orthorhombic ruthenium ditelluride by r²SCAN => bulk modulus 115 GPa